Calculations on wurtzite-structure GaN with 50% of its cation sites occupied by Lu (stress-free, one quasi-random Ga24Lu24N48 cell, single domain) with DFT (PBEsol) (remark: the same calculation in r2SCAN+rVV10 missed its lab check) yield a piezoelectric modulus d33 of 36.4 pm/V, a piezoelectric modulus d31 of -13.9 pm/V, a piezoelectric modulus d15 of -2.9 pm/V and an effective thin-film piezoelectric constant d33,f, clamped in plane, along c of 15.28 pm/V.

Calculations on gaseous WClBr4 (name: tetrabromochlorotungsten) with ωB97M-V//ωB97X-D3(BJ) yield a W 5d character of the added electron's orbital in the geometry-optimised anion of 66 %, a Br 4p character of the added electron's orbital in the geometry-optimised anion of 23 %, a Cl 3p character of the added electron's orbital in the geometry-optimised anion of 8 % and a r_rms of the extra electron's orbital in the relaxed anion of 1.8 Å.

Calculations on *C₂H₂ → *CHC + *H over Pt(111) with rev-vdW-DF2 (remark: not checked against measurements) yield a ΔE_r (each adsorbed species calculated separately) of 0.66 eV.

With PBE0-D3(BJ)//ωB97X-D3(BJ), we obtain for H⁻ formation from gaseous RhHF₂ by electron-induced ion-pair dissociation, leaving RhF₂⁺ (remark: not checked against measurements) a thermodynamic threshold (T = 0 K) of 12.13 eV.

Calculations on Br⁻ formation from gaseous RuOBr by electron-induced ion-pair dissociation, leaving RuO⁺ with r2SCAN-D4//ωB97X-D3(BJ) (remark: not checked against measurements; a ground state's spin is unsure) yield a thermodynamic threshold (T = 0 K) of 9.03 eV.

Calculations on CaGaGe in P63/mmc (r2SCAN structure) with PBEsol + Boltzmann transport with a constant relaxation time (remark: the same calculation in r2SCAN missed its lab check on Hall coefficients for a constant mean free path; the mean Hall coefficient's sign depends on the scattering that is assumed; so anisotropic that a polycrystal's value can lie far from the mean) yield an ordinary R_H at 295 K (H ∥ a, low-field limit, negative if electron-like) of 0.687 ×10⁻¹⁰ m³/C, a low-field ordinary Hall coefficient R_H at 295 K for B ∥ c of 1.32 ×10⁻¹⁰ m³/C and an orientation-averaged normal Hall coefficient at 295 K (low field, negative for n-type conduction) of 0.897 ×10⁻¹⁰ m³/C.

With DFT (r2SCAN), we obtain for Mg-doped polar orthorhombic HfO₂ (Pca2₁) with Mg on 3.12% of cation sites and charge-compensating vacancies on 1.56% of O sites (clamped to the polar phase's (111) plane at -1% biaxial strain, in its own lowest orientation, one quasi-random Hf31MgO63 cell) (remark: not checked against measurements) a theoretical electronic band gap (counting any defect levels) of 4.29 eV.

Calculations on the reaction Ru(EtCp)(dmpd)(g) + 4 CH3CH2OH(g) → Ru(s) + 4 CH3CHO(g) + 7 C2H4(g) (dmpd: 2,4-dimethylpentadienyl) with ωB97M-V with measured sublimation enthalpies (remark: this method missed its lab check) yield a ΔH_298K for the reaction of 5.09 eV.

Calculations on Si3Ge (P-4m2) with As on 6.25% of the Ge sites (7.5×10²⁰ cm⁻³) (ordered alloy, periodic array of neutral dopants, at the undoped r2SCAN lattice, no spin-orbit coupling) with LAK on r2SCAN geometries (remark: not checked against measurements) yield an energy of the conduction valley at 0.33 of the way from Γ to Z relative to the band edge (undoped host) of 0.156 eV and a change on doping in the energy of the conduction valley at 0.33 of the way from Γ to Z relative to the band edge of 0.048 eV.

With one-shot HSE06 on r2SCAN+rVV10 orbitals and geometries, we obtain for an isolated slab of 6 cation layers cleaved from bulk rutile SnO₂ (P42/mnm) along the (101) plane (at -2% biaxial strain, bare) (remark: not checked against measurements; a one-shot gap may be too wide; the k-mesh can miss a band edge) an EA (bulk band edge, mean of both faces) of 5.67 eV.

With ωB97M-V/SMD//B3LYP-D4, we obtain for the aqueous cleavage of the Ge-Si bond of Ge(OSiH3)3-SiH3 (a cluster model of SiGe under its native oxide) by F⁻ (3 further explicit waters, etchant at 1 mol/L, associative path) (remark: this method missed its lab check; B3LYP-D4 and ωB97M-V disagree, so the saddle may be misplaced; ωB97M-V's barriers for Ge and SiGe are far above those from measured etch rates) a contribution of the gas-phase electronic energy to Δ‡G at T = 25 °C of 10.9 kJ/mol, a continuum solvation term of the activation Gibbs energy ΔG‡ at 25 °C of 74.2 kJ/mol, a contribution of the zero-point energy change to the free energy of activation at 25 °C of 8.3 kJ/mol, a ΔH_therm contribution to ΔG‡(25 °C) of -6.3 kJ/mol and a −TΔ‡S (25 °C) of 72.8 kJ/mol.

Calculations on Gd–Si co-doped polar o-phase ZrO₂ (Pca2_1) with Gd on 6.25% and Si on 3.12% of cation sites, compensated by vacancies on 1.56% of O sites (stress-free, one quasi-random Zr29Gd2SiO63 cell, uniform polarization reversal with oxygen crossing the cation planes, through Pbcm) with DFT (LDA) (remark: not checked against measurements) yield a switching barrier E_b of 117.0 meV per formula unit, an energy of the polarization-reversed state with respect to the starting state, for a fixed dopant arrangement of 11.5 meV per formula unit and a c-axis spontaneous polarization, half the polarization change on switching of 72.1 μC/cm².

With r2SCAN on r2SCAN+rVV10 geometries, we obtain for a surface In atom (bonded to 3 As; 0.7 Å below the surface's top heavy atom; one of 3 alike) of bare In₀.₅Ga₀.₅As(110) surface (remark: the alloy is an ordered stand-in) an initial-state Bader charge of In (no core hole) of 0.72 e and a final-state partial charge on In from Bader analysis, including the charge of the core hole of 0.78 e.

Calculations on interstitial H near the interfaces of the ZrO₂/SiO₂ stack on Si(001) (1.0 Å into the Si from interface 1, the upper (001) face of Si against SiO2, bonded to 2 Si at charge +1, bonded to 1 Zr at charge -1) with TASK (remark: one site in one model; one charge is only metastable; a lower state of another sort isn't counted; its depth differs with its charge; the same calculation in HSE06 missed its lab check) yield a 0/-1 CTL with respect to the VBM of Si of -1.47 eV.

Calculations on a Ga atom (bonded to 4 O; 3.59 Å from the defect) at an O vacancy (charge 0; the missing O was bonded to 3 In; nearest metals In at 1.8 Å, In at 2.3 Å, In at 2.3 Å, Ga at 3.6 Å and Zn at 3.6 Å) in low-density a-InGaZnO₄ (ρ = 5.53 g/cm³) with DFT (r2SCAN) (remark: such values missed their lab check; a learned potential made the glass) yield a nuclear quadrupole coupling constant C_Q of ⁷¹Ga of -11.9 MHz and a quadrupolar asymmetry of 0.45.

Calculations on anatase TiO2 with 2 Al for Ti and 1 O vacancy in 12 formula units (one quasi-random cell, stress-free, space group P1, the ideal anatase cell's axes a ≤ b) with DFT (LDA) (remark: not checked against measurements) yield a unit-cell dimension a of 3.680 Å, a b of 3.795 Å, a c lattice parameter of 9.529 Å, a V_f.u. of 33.27 Å³ and a maximum deviation of the cell angles from 90° of 0.5 deg.

Calculations on Ta substituting for Ni at the Σ3 (112)[11̄0] symmetric tilt grain boundary in CsCl-type NiAl (1.24 solute atoms per nm²) with r2SCAN + Landauer transport (remark: this method missed its lab check on pure metals' clean boundaries; may not be converged) yield a segregation-induced change in GB specific resistance of 0.349 fΩ m², an areal resistance of 0.639 fΩ m², a mean electron reflectance of 40.1 % and a Landauer conductance per unit area of 0.6266 ×10¹⁵ S/m².

Calculations on a W_In center in indium monoantimonide (InSb) with r2SCAN+rVV10 with HSE06 band edges (remark: a further charge may be stable; this method missed its lab check) yield a highest stable charge q of 1 e and a minimum stable charge q_min of 0.00 e.

Calculations on the antipolar Pbca phase of HfO₂ with Gd and Ta substituted on 3.12% and 3.12% of the cation sites, respectively (stress-free, one quasi-random Hf30GdTaO64 cell) with r2SCAN+rVV10 yield an ECN of Gd of 6.9, a mean interatomic distance from Gd to its bonded neighbors of 2.287 Å, an ECN of Hf of 6.8, a mean interatomic distance from Hf to its bonded neighbors of 2.134 Å, an ECN of Ta of 6.7 and a mean interatomic distance from Ta to its bonded neighbors of 2.050 Å.

With RPBE//rev-vdW-DF2, we obtain for the surface reaction Al(N(CH₃)₂)3I(ads) → Al(N(CH₃)₂)2I(ads) + N(CH₃)₂(ads) on Al₃Sc(111) with mixed Al/Sc termination an activation barrier relative to the adsorbed reactant of 0.67 eV.

With r2SCAN+rVV10, we obtain for the band of the Si-O stretch of OH bonded to Si (mixed with the bend of OH bonded to Si; motion of the slab's own bonds; the higher in wavenumber of 2 such; one mode per cell) at the reacting site after the step O-H* + SiH3(NiPr2) → O-SiH3* + HNiPr2 on amorphous SiO2 with 4.1 OH per nm² (1.5 nm² cell) (remark: not checked against measurements; one small patch, and a learned potential made the glass; the product may have lower forms) an IR intensity per cell from the dynamic dipole normal to the surface of 0.6 km/mol.

With r2SCAN on HSE06 geometries, we obtain for La on Hf's site in monoclinic HfO2 in P21/c (charge +1, spin 1, about C1 symmetry) (remark: a lower, rearranged state exists) a net unpaired spin on all hafnium atoms combined of -0.06 electrons, a net unpaired spin on all lanthanum atoms combined of 0.04 electrons and a net unpaired spin on all oxygen atoms combined of 2.02 electrons.

With DD-r2SCAN, we obtain for the O_C–C_Si center in 3C-carborundum (in its lowest form at each charge) (remark: not checked against measurements) an algebraically smallest eigenvalue of P_ij, the elastic dipole tensor, in the +1 charge state with E_F at the valence-band edge (positive if the crystal expands) of -21.5 eV, an intermediate principal component of the defect elastic dipole in charge state +1, Fermi energy at the valence-band maximum, positive for a defect that expands the host of -21.5 eV and a maximum principal elastic dipole, charge +1, E_F − E_VBM = 0 (positive for expansion) of 7.0 eV.

Calculations on a surface Ru atom (bonded to 6 Al and 4 Ru, and to O of the adsorbate; level with the adsorbate-free surface's top heavy atom) beside intact adsorbed acetic acid on bare RuAl(110) (coverage 1.00 per nm²) with RPBE ΔSCF on r2SCAN+rVV10 geometries (remark: its lab check passed, but had no case like this) yield a XPS chemical shift of Ru 3d5/2 from the substrate component of -0.03 eV.

With DFT (r2SCAN), we obtain for a Cr_Al center in Al₇ScN₈ in Cm (an ordered alloy, on the 2a site with 4 N neighbours at a mean 1.91 Å) a μ_Cr in the PAW sphere at defect charge state q = +2 of 1.04 μB, a μ_Cr in the PAW sphere at defect charge state q = +1 of 1.82 μB, a μ_Cr in the PAW sphere at defect charge state q = 0 of 2.52 μB, a μ_Cr in the PAW sphere at defect charge state q = -1 of 3.04 μB and a μ_Cr in the PAW sphere at defect charge state q = -2 of 3.47 μB.

Calculations on a C atom (bonded to N and 2 C) of gaseous aniline (isolated molecule) with r2SCAN ΔSCF on r2SCAN+rVV10 geometries yield a C 1s ionization potential (IP, relative to vacuum, aligned to one experimental line) of 291.34 eV, a C 1s core-level shift with respect to C bound to 4 H atoms in gaseous CH₄ of 0.50 eV, an initial-state component of the C 1s binding energy shift with respect to C coordinated by 4 H atoms in gaseous CH₄ of 1.75 eV and a C 1s final-state shift (screening part only) vs. C bonded to 4 H in CH₄(g) of -1.25 eV.

Calculations on an ordered monolayer of the silanetriol C8H20O3Si (O-H* + R-Si(OH)3 → O-Si(OH)2R* + H2O, R = octyl) on (0001) surface of β-Si₃N₄ with OH and NH coverages of 6.0 and 6.0 nm⁻² with rev-vdW-DF2 (remark: this kind of calculation missed its lab check; the silanes aren't cross-linked) yield an optimal packing density in terms of energy per molecule, comparing 2 and 4 of 2.00 molecules/nm².

Calculations on 12.5 cat.% W-doped tetragonal Hf₀.₅Zr₀.₅O₂ (P42/nmc) with compensating vacancies on 6.25% of cation sites (stress-free, one quasi-random Zr14Hf12W4O64 cell) with r2SCAN+rVV10 (remark: the tetragonal cell is distorted, and is tetragonal only on average) yield a mean net Bader charge of W of 3.11 e, a mean net Bader charge of Hf of 2.74 e, a mean net Bader charge of Zr of 2.69 e and a mean net Bader charge of O of -1.30 e.

With r2SCAN-D4/SMD//B3LYP-D4, we obtain for the aqueous Ge–H oxidation reaction between CH3C(O)OOH and the Ge(GeH₃)₂(OH)-H cluster model of Ge (3 further explicit waters, etchant at 1 mol/L, one-step oxidation) (remark: this method missed its lab check; the change with temperature is unreliable; B3LYP-D4 and ωB97M-V disagree, so the saddle may be misplaced; ωB97M-V's barriers for Ge and SiGe are far above those from measured etch rates) a common logarithm of the transition-state theory (TST) rate per bond per second in 1 molar etchant at 80 °C of 3.6.

With ωB97M-V//ωB97X-D3(BJ), we obtain for gaseous MoCl (name: molybdenum monochloride) (remark: not checked against measurements; a ground state's spin is unsure) an adiabatic electron affinity (EA_a) of 1.12 eV and a vertical photodetachment energy of the anion of 1.29 eV.

With ωB97M-V//PBE0-D3(BJ), we obtain for gaseous Ge(NEt2)2 a ground-state spin multiplicity, M = 2S + 1 of 1.

With optB88-vdW//r2SCAN+rVV10, we obtain for bis(cyclopentadienyl)cobalt adsorbed on bare Cu(111) surface (0.88 nm² cell) (remark: not checked against measurements) a molecular E_ads, negative for exothermic adsorption of -1.14 eV.